Calculations on a Ga atom (bonded to 4 O; 2.67 Å from the defect) at an O vacancy holding two H (charge +2; as one H on metal and a hydroxyl; the missing O was bonded to 3 In and 1 Zn; nearest metals In at 2.0 Å, In at 2.3 Å, In at 2.4 Å, Zn at 2.4 Å and Zn at 3.0 Å) in amorphous InGaZnO<sub>4</sub> with r²SCAN (remark: not checked against measurements; a learned potential made the glass; without the cell's charged background, about 0.2 eV higher per unit of positive charge; with the core hole its sign may differ) yield an initial-state Ga 1s binding-energy shift (relative to its element's mean in the defect-free film) of -0.12 eV and an initial-state Ga 1s binding-energy shift (relative to the same atom without the defect) of 0.15 eV.